DD-r2SCANH run on Ba2ZnSi2SO6 (P1), close pair finished: calculated width of the largest electronic gap close to E_F = 6.333 eV, calculated E_gap (HOMO-LUMO) = 6.333 eV